Crystal; Space group; Functional; Result
hexagonal Mg3Pd2AgIn3; P-62m; DFT (r2SCAN); "mean Bader charge (Mg) 1.57 e; mean Bader charge (Pd) -1.49 e; mean Bader charge (Ag) -0.88 e; mean Bader charge (In) -0.28 e"
tetragonal AcTh2GeN5; I4/mcm; DFT (r2SCAN); "electron mass (in the ab plane) 0.64 m_e; electron mass (along c) 7.8 m_e"
rhombohedral YRhF6; R-3; DFT (r2SCAN); "bulk over shear modulus 0.88; longitudinal sound speed 3.18 km/s; transverse sound speed 2.14 km/s; mean sound speed 2.34 km/s; Debye temperature 285 K; minimum lattice thermal conductivity 0.69 W/(m K)"
trigonal CuCdZnF6; P-31c; DFT (r2SCAN); "electron density of states mass 18 m_e; effective density of conduction states at 300 K 1.9e+21 per cm³; distance to the next conduction band of its spin 1.22 eV; hole mass 24 m_e; hole density of states mass 15 m_e; effective density of valence states at 300 K 1.4e+21 per cm³"
monoclinic CsMoP2O7; P21/c; r²SCAN+U; "elastic constant (C11) 88.9 GPa; elastic constant (C12) 46.1 GPa; elastic constant (C13) 28.1 GPa; elastic constant (C22) 107 GPa; elastic constant (C23) 25.2 GPa; elastic constant (C33) 153 GPa"
tetragonal La3NpO4Cl4; P4mm; r²SCAN+U; magnetic moment 0.33 μB per atom
orthorhombic TiNiAl; Amm2; DFT (r2SCAN); magnetic moment 0.30 μB per atom
hexagonal Nb3Ir2In3; P-62m; DFT (r2SCAN); "absorption of a small sphere in water (400 to 700 nm) 12 μm²/μm³; absorption of a small sphere in water (700 to 1350 nm) 3.7 μm²/μm³"
tetragonal Y2Ru5Al9; I4/mmm; DFT (r2SCAN); states at the Fermi level 0.16 per eV per atom
Sc2Pd9Zn; P4/mmm; DFT (r2SCAN); states at the Fermi level 0.77 per eV per atom
rhombohedral CrV6Sb3O24; R3; r²SCAN+U; "hole mass (in the ab plane) 42 m_e; hole mass (along c) 15 m_e"
monoclinic K2CeBiS4; P2/m; r²SCAN+rVV10; magnetic moment 0.12 μB per atom
monoclinic C10H10Cl2N2; C2/c; r²SCAN+rVV10; "mean Bader charge (C) 0.20 e; mean Bader charge (H) 0.23 e; mean Bader charge (N) -1.36 e; mean Bader charge (Cl) -0.79 e"
orthorhombic Cs2AgClF8; Immm; DFT (r2SCAN); "field gradient Vzz (Cs) -4.95 ×10²¹ V/m²; field gradient's asymmetry (Cs) 0.03; quadrupole coupling size (Cs) 0.411 MHz; highest NQR line (Cs) 0.088 MHz; field gradient Vzz (Ag) -15.8 ×10²¹ V/m²; field gradient's asymmetry (Ag) 0.22"
CrRh5Pd2; I4/mmm; DFT (r2SCAN); "states at the Fermi level per eV per atom of its element (Cr 3d) 0.81; states at the Fermi level per eV per atom of its element (Rh 4d) 1.09; states at the Fermi level per eV per atom of its element (Pd 4d) 0.77"
tetragonal CrAgAl2; P4/mmm; DFT (r2SCAN); "interband ε2 (3 eV) 15; interband ε2 (5 eV) 8.7"
Bi3AsTe3; P21/m; r²SCAN+rVV10; elastic constant (C46) -1.0 GPa
monoclinic CsTl2UBr6; P21/c; r²SCAN+U; magnetic moment 0.30 μB per atom
Au2BiSb3; R-3; r²SCAN+rVV10; "reflectance (450 nm) 65 %; reflectance (550 nm) 64 %; reflectance (633 nm) 65 %; reflectance (650 nm) 65 %"
Zn(HSeO3)2·2H2O; P21/c; r²SCAN+rVV10; "mean Bader charge (Zn) 1.44 e; mean Bader charge (H) 0.64 e; mean Bader charge (Se) 2.08 e; mean Bader charge (O) -1.18 e"
rhombohedral AcGaF6; R-3m; DFT (r2SCAN); "gap slope with pressure 57.2 meV/GPa; computed gap slope with log volume -6.32 eV; computed least direct gap slope with log volume -6.32 eV; hydrostatic bulk modulus 111 GPa"
K3Tl3CdF8; R-3m; DFT (r2SCAN); volume 20.8 Å³ per atom
In4I3Cl; Cmmm; r²SCAN+rVV10 shifted to the HSE06 gap; "refractive index at 589 nm (along a) 3.08; refractive index at 589 nm (along b) 3.07; refractive index at 589 nm (along c) 3.11"
orthorhombic Y6Ag5Sb; Immm; DFT (r2SCAN); "unscreened plasma energy of free electrons 2.64 eV; least unscreened plasma energy over polarisations 2.42 eV; lowest plasmon 11.78 eV; plasmonic quality −ε1/ε2 at 633 nm 0.20; sunlight absorbed by an opaque piece 46 %; daylight through a 10 nm film 40 %"